Calculated properties

The reaction O-H* + Si(nPr)Cl3 → O-Si(nPr)Cl2* + HCl (Si(nPr)Cl3 = trichloro(propyl)silane) on methylated a-SiO2 representing SiOCH, with surface densities of 2.8 nm⁻² for Si-CH3 and 1.4 nm⁻² for OH (1.45 nm² periodic slab, gas held at 10 Pa) was studied in transition-state theory on ωB97M-V//r²SCAN+rVV10 (remark: r2SCAN+rVV10 missed its lab check on sticking probabilities; one patch of a glass that a learned potential made; the slab may have a lower form), where its base-10 logarithm of the per-site net rate in s⁻¹ at 150 °C, assuming no competing reactions equals -7.9, its base-10 logarithm of the per-site net rate in s⁻¹ at 250 °C, assuming no competing reactions equals -6.8, its base-10 logarithm of the per-site net rate in s⁻¹ at 350 °C, assuming no competing reactions equals -6.1 and its base-10 logarithm of the per-site net rate in s⁻¹ at 450 °C, assuming no competing reactions equals -5.6.
The etch step (*Si)3Si• + CF3I(g) → (*Si)3SiI + CF3(g) (the dangling bond taking I from CF3I) on Si(111), with one H on each top Si atom (1.15 nm² cell) was studied in r²SCAN+rVV10 (remark: its k-points omit Γ, so the gap may be too wide), where its pre-reaction highest occupied energy level of the slab with respect to vacuum equals -5.06 eV, its lowest unoccupied level of the slab relative to the vacuum level before reaction equals -3.96 eV and its slab HOMO energy vs. vacuum after reaction, with any gas-phase product removed equals -5.22 eV.
Within HSE06 ΔSCF on r²SCAN geometries, an O atom (neighbours Ga at 1.87 Å (which has 4 O), Zn at 1.93 Å (4 O), In at 2.08 Å (5 O); 2.76 Å from the defect) at an O vacancy (charge +2; the missing O was bonded to 2 In and 1 Zn; nearest metals Zn at 2.0 Å, In at 2.1 Å, In at 2.3 Å, Zn at 2.7 Å and Zn at 3.1 Å) in am-InGaZnO4 (remark: not checked against measurements; a learned potential made the glass; without the cell's charged background, about 0.2 eV higher per unit of positive charge) is found to have a core-electron binding energy shift ΔCEBE of O 1s from the O mean in the defect-free film of 0.40 eV.
Within r²SCAN ΔSCF on HSE06 geometries, a Si atom (bonded to 3 Si at 2.35 to 2.50 Å; 2.1 Å from the defect's centre; 3.7 Å into the Si from the interface) at a Si vacancy (charge 0; 4.8 Å into the Si from the interface) in a stack of SiO2 on (001) silicon (model 3) (remark: atoms' shifts narrowly missed their lab check; one small model of the interface; the frozen core made Si's shifts 12% too large in test molecules) is found to have a ΔBE (Si 2p, same atom, with defect minus without) of 0.09 eV.
the oxidative addition reaction Co(CH2CHCH2)(CO)2 + SiH2Cl2 → Co(CH2CHCH2)(SiH2Cl)Cl(CO)2 in the gas phase was studied in r²SCAN-D4//ωB97X-D3(BJ) (remark: the same calculation in ωB97M-V missed its lab check on activation energies), where its singlet TS enthalpy relative to isolated reactants (T = 298 K) equals 34.9 kJ mol⁻¹.
Zn-Ti co-doped wurtzite AlN with 16.7% Zn and 16.7% Ti on the cation sites ((0001) film, equibiaxial strain +1%, one SQS realization, cell contents Al32Zn8Ti8N48) was studied in r²SCAN+rVV10 (remark: not checked against measurements), where its longitudinal sound velocity v33^D equals 8.86 km/s.
Interstitial H in cubic Sc2O3 (Ia-3) (in its lowest form at each charge) was studied in hybrid DFT (HSE06) (remark: not checked against measurements), where its defect relaxation volume in charge state +1 at EF = E_VBM equals 2.6 Å3, its trace of the relaxation volume tensor for q = +1, EF at the CBM equals 3.9 Å3, its biaxial strain coefficient of the defect formation energy ((001) plane, tensile positive), lowest value over all orientations, charge state +1, Fermi energy at the valence-band edge equals -51 meV/%, its biaxial strain coefficient of the defect formation energy ((001) plane, tensile positive), highest value over all orientations, charge state +1, Fermi energy at the valence-band edge equals 3 meV/%, its dE_f/dε for uniaxial stress ∥ [110] (ε > 0 in tension, q = +1, EF = E_VBM, min. over orientations) equals -28 meV/% and its upper limit over orientations of the formation energy vs. tensile strain slope, uniaxial stress along [110], charge +1, Fermi energy at the valence band edge equals 10 meV/%.
Within scalar-relativistic MP2, an isolated pair of neutral He and Au atoms (lowest electronic state found, relative to the separate atoms) (remark: not checked against measurements) is found to have an interaction energy at a separation of 2.4 Å of 0.169 eV, an interaction energy at a separation of 2.6 Å of 0.087 eV and an interaction energy at a separation of 2.8 Å of 0.041 eV.